Computed values

An O atom (bonded to 3 In and 1 Zn; 3.87 Å from the defect) at an O vacancy with one H 2.0 Å away (charge -1; as H on metal; the missing O was bonded to 1 In and 3 Zn; the metals nearest to the vacant site are In at 1.6 Å, Zn at 1.9 Å, Zn at 2.1 Å, Zn at 2.6 Å and Zn at 3.3 Å) in amorphous In-Zn oxide (In:Zn = 1:1) was studied in HSE06 on r2SCAN geometries (remark: such values missed their lab check; a learned potential made the glass; it may ionize in a larger cell; metals trap two of the electrons, and in HSE06 such forms are almost never as stable as charge +1), where its NQCC C_Q for ¹⁷O equals -2.57 MHz.

Within ωB97M-V/SMD//B3LYP-D4 with no outer waters, [Ce(C6H5O7)(H2O)5]⁺(aq) (dodecahedral, singlet, ligand bound by 1 alcohol O and 2 carboxyl O, protonated at carboxyl O; ligand, in any protonation state: citrate) is found to have a Wiberg bond order from Ce to the ligand's alcohol O of 1.20, a minimum Wiberg bond order between Ce and a carboxyl O of the ligand of 0.51, a highest Ce–O(carboxyl) Wiberg bond order of 0.69, a lowest Ce–OH2 Wiberg bond index of 0.34 and a highest WBI among the Ce–H2O bonds of 0.37.

the reaction CH3CH(CH3)OH* → CH3CH(CH3)O* + H* on Mo(110) precovered with 1.7 PhEt per nm² (1.75 nm² cell, PhEt: ethylbenzene) was studied in harmonic transition-state theory on optB88-vdW//rev-vdW-DF2 (remark: the same calculation in rev-vdW-DF2 missed its lab check on clean surfaces' barriers; the search may have missed a lower arrangement of the layer; any barrier to entering the layer is left out; may be too fast, as any rise to the separated fragments isn't counted), where its decadic logarithm of the reactive sticking coefficient at 300 °C in the absence of blocking by the layer equals 0.0.

the aqueous cleavage of the Si-O bond of Si(OH)3-OSi(NH2)3 (a cluster model of silicon oxynitride) by water (helped by H3PO4) (3 further explicit waters, etchant at 1 mol/L, associative path) was studied in PBE0-D3(BJ)/SMD//B3LYP-D4 (remark: this method missed its lab check; in ωB97M-V/SMD it lies below a neighboring minimum, so is no barrier from that side), where its Gibbs free energy change from the isolated reactants to the second transition state (involving 2 H transfers) at 25 °C equals 56.0 kJ/mol and its ΔG‡ for Si-O bond cleavage via TS3 measured from the separated reactants at 25 °C equals 57.2 kJ/mol.

the reaction TiF3* → TiF2* + F* on Si/Ti-terminated Ti5Si3(0001) was studied in RPBE//rev-vdW-DF2 (remark: this method puts whole depositions too far uphill; the program warned about an electronic state), where its reaction energy relative to isolated adsorbed species, without coadsorbate interactions equals -0.26 eV.

Within r2SCAN, an Al-for-La substitution adjacent to a missing O atom (Al_{La}–v_{O}) in hexagonal lanthanum oxide (charge +2, at a 6-fold site of O, 4-fold site of O and a 4-fold site of O, C1 symmetry, local vibrational mode: the 4th highest of 4) (remark: its lab check passed, but had no case like this) is found to have a harmonic vibrational wavenumber of 603 cm⁻¹ and an ω_harm (¹⁶O→¹⁸O, one O at 1.82 Å from defect Al) of 589 cm⁻¹.

Within DD-r2SCAN, a substitutional In atom adjacent to Cr in an interstitial position (In_{Si}–Cr_{i}) in silicon-I (net magnetization 4 μB (q = +1), 5 μB (q = 0)) (remark: such values missed their lab check) is found to have a reorganisation energy λ for q = +1, starting at the q = 0 equilibrium geometry of 0.08 eV, a Huang–Rhys factor S for relaxation in charge state +1 from the geometry of charge state 0 of 4.7, an effective vibrational energy ħΩ of the charge +1 state along the +1/0 configuration coordinate of 18 meV, a reorganisation energy λ for q = 0, starting at the q = +1 equilibrium geometry of 0.08 eV, a Huang–Rhys factor S for relaxation in charge state 0 from the geometry of charge state +1 of 4.8 and an effective vibrational energy ħΩ of the charge 0 state along the +1/0 configuration coordinate of 17 meV.

gaseous Si(CH2SiMe3)Cl3 (name: trichloro(trimethylsilylmethyl)silane) was studied in G0W0@ωB97X-D3(BJ)//ωB97X-D3(BJ) (remark: not checked against measurements), where its negative of the energy of occupied level 15 relative to vacuum, counted from the highest, degenerate levels grouped equals 22.3 eV, its negative of the energy of occupied level 16 relative to vacuum, counted from the highest, degenerate levels grouped equals 23.4 eV, its negative of the energy of occupied level 17 relative to vacuum, counted from the highest, degenerate levels grouped equals 25.2 eV and its negative of the energy of occupied level 18 relative to vacuum, counted from the highest, degenerate levels grouped equals 26.2 eV.

An N atom (in C4H13N2OTi; bonded to 2 C and Ti) of the adsorbed product of the step O-Ti(NMe2)3* + H2O → O-Ti(NMe2)2(OH)* + HNMe2 (earlier: Ti(NMe2)4 binds at O-H and loses NMe2 as HNMe2) on amorphous Ta2O5 with 4.7 OH per nm² (coverage 0.79 per nm²) was studied in HSE06 ΔSCF on r2SCAN+rVV10 geometries (remark: its lab check passed, but had no case like this; one small patch, and a learned potential made the glass; the surface is metastable, as it has a lower form; the product may have lower forms), where its binding energy Eb of the nitrogen 1s level with respect to the vacuum level of the surface without adsorbates (calibrated to one measured line) equals 402.92 eV.

Within HSE06, the arsenic vacancy with an added oxygen atom near the interface of Al2O3 deposited on cation-terminated In0.5Ga0.5As(001) (2.0 Å deep in In0.5Ga0.5As, from interface 1 at its cation-terminated top (001) face bordering Al2O3) (remark: one site in one model; this method missed its lab check) is found to have an A_iso(115In) of the atom with the highest spin population, q = 0 of 6593.3 MHz.

BaSnO3 [Pm-3m] (cubic perovskite structure, in tension along [111], other stresses relaxed) was studied in r2SCAN, where its lowest normal-mode frequency of a small supercell at tensile strain ε = 7.5% (centre-of-mass translations omitted, negative for an unstable mode) equals 1.96 THz and its lowest normal-mode frequency of a small supercell at tensile strain ε = 10% (centre-of-mass translations omitted, negative for an unstable mode) equals 0.98 THz.

Within B3LYP-D4/C-PCM, the fifth transition state in the aqueous cleavage of the Si-N bond of Si(OSiH3)(NH2)2-NHSiH3 (a cluster model of silicon oxynitride) by two HF (3 further explicit waters, etchant at 1 mol/L, its parts already together, associative path; at this point: 2 H transfers) is found to have a Si–N_LG distance (LG: leaving group) of 1.880 Å and an absolute value of the imaginary frequency of 1012 cm⁻¹.